Simulation summary

Within r2SCAN, a CuAu-ordered Ga₂AsP(112) slab [P4̄m2] is found to have a surface energy of 0.80 J/m2. Within r2SCAN, a Hg₂Mo₂O₇(111̄) slab [P1̄] is found to have a surface energy of 0.27 J/m2. Within r²SCAN+rVV10, a Hg₅Pb(001) slab [Pmmn] is found to have a surface energy of 0.50 J/m2. Within r2SCAN, a pyrite-type SnO₂(201) slab is found to have a surface energy of 1.49 J/m2.